When the (Sn_Hf–Sn_Hf) defect complex in monoclinic HfO2 (P2_1/c, monoclinic) (charge +1, spin 1/2, about C1 symmetry, nucleus: O with 2 Sn at 2.05 to 2.10 Å and 1 Hf at 2.10 Å, 2.7 Å from the atom with the most spin) is calculated with DD-PBE0 on HSE06 geometries, the isotropic hyperfine interaction with the oxygen-17 nucleus is -4.97 MHz, the A_dip(¹⁷O) (A∥ = A_iso + 2A_dip) is -8.47 MHz and the N↑ − N↓ in the atom's Voronoi cell is 0.046 electrons.
When the (Ti_Zr–Ge_Zr) defect complex in m-ZrO2 (charge +1, spin 1/2, about C1 symmetry, nucleus: O with 3 Zr at 2.12 to 2.22 Å and 1 Ti at 2.37 Å, 2.51 Å from the atom with the most spin) is calculated with r²SCAN on HSE06 geometries (remark: a lower, rearranged state exists; in a test radical the isotropic part was over 25% off the all-electron value), the isotropic hyperfine interaction with the oxygen-17 nucleus is -6.35 MHz and the A_dip(¹⁷O) (A∥ = A_iso + 2A_dip) is -4.09 MHz.
When Ag_Ge in tetragonal GeO2 (charge -1, spin 1, about D2h symmetry, nucleus: O with 2 Ge at 1.82 to 1.84 Å and 1 Ag at 2.06 Å, 2.06 Å from the atom with the most spin, mean of 4 alike) is calculated with HSE06, the isotropic hyperfine interaction with the oxygen-17 nucleus is -41.6 MHz, the A_dip(¹⁷O) (A∥ = A_iso + 2A_dip) is -15.2 MHz, the CQ(¹⁷O) is 8.23 MHz, the EFG asymmetry parameter η is 0.43, the N↑ − N↓ in the atom's Voronoi cell is 0.169 electrons and the site-projected net spin of s character (PAW sphere) is 0.011 electrons.
When Ta on Hf's site in HfZrO4 (Pc) (polar orthorhombic phase, Hf and Zr in alternate (001) planes, charge 0, spin 1/2, about C1 symmetry, nucleus: O with 1 Ta at 2.04 Å, 1 Zr at 2.14 Å and 1 Hf at 2.15 Å, 2.04 Å from the atom with the most spin) is calculated with DD-PBE0 on HSE06 geometries, the isotropic hyperfine interaction with the oxygen-17 nucleus is 3.89 MHz, the A_dip(¹⁷O) (A∥ = A_iso + 2A_dip) is -3.66 MHz, the CQ(¹⁷O) is 2.62 MHz and the N↑ − N↓ in the atom's Voronoi cell is 0.041 electrons.
When the (Zn_Al–Zn_Al) defect complex in α-Al2O3 (charge 0, spin 1, about Ci symmetry, nucleus: O with 3 Al at 1.85 to 1.93 Å and 1 Zn at 2.10 Å, 2.51 Å from the atom with the most spin, mean of 2 alike) is calculated with DD-PBE0 on HSE06 geometries (remark: HSE06, which gave the structure, may spread the hole too far), the isotropic hyperfine interaction with the oxygen-17 nucleus is -6.23 MHz, the A_dip(¹⁷O) (A∥ = A_iso + 2A_dip) is -5.36 MHz, the CQ(¹⁷O) is 3.09 MHz and the N↑ − N↓ in the atom's Voronoi cell is 0.064 electrons.
When Ga on Si's site next to P on Si's site in alpha-quartz SiO2 (P3221) (charge +1, spin 1/2, about C1 symmetry, nucleus: O with 2 Si at 1.60 to 1.64 Å, 2.51 Å from the atom with the most spin) is calculated with PBEsol on HSE06 geometries (remark: HSE06, which gave the structure, may spread the hole too far), the isotropic hyperfine interaction with the oxygen-17 nucleus is -8.75 MHz, the A_dip(¹⁷O) (A∥ = A_iso + 2A_dip) is -16.6 MHz, the CQ(¹⁷O) is -4.23 MHz and the N↑ − N↓ in the atom's Voronoi cell is 0.101 electrons.
When the (V_O–F_O) defect complex in HfSiO4 (I4_1/amd, tetragonal) (charge -2, spin 1/2, about Cs symmetry, nucleus: O with 1 Si at 1.62 Å and 2 Hf at 2.11 to 2.25 Å, 3.91 Å from the atom with the most spin, mean of 2 alike) is calculated with r²SCAN on HSE06 geometries (remark: in a test radical the isotropic part was over 25% off the all-electron value), the isotropic hyperfine interaction with the oxygen-17 nucleus is -12.0 MHz and the A_dip(¹⁷O) (A∥ = A_iso + 2A_dip) is -1.64 MHz.
We ran PBEsol on HSE06 geometries on Ru_Ti in rutile (TiO2) (charge +1, spin 3/2, about D2h symmetry, nucleus: O with 1 Ru at 1.93 Å and 2 Ti at 2.00 to 2.02 Å, 1.93 Å from the atom with the most spin, mean of 4 alike) and found that its isotropic hyperfine interaction with the oxygen-17 nucleus is -1.21 MHz, its A_dip(¹⁷O) (A∥ = A_iso + 2A_dip) is 4.70 MHz, its CQ(¹⁷O) is -2.89 MHz and its N↑ − N↓ in the atom's Voronoi cell is 0.175 electrons.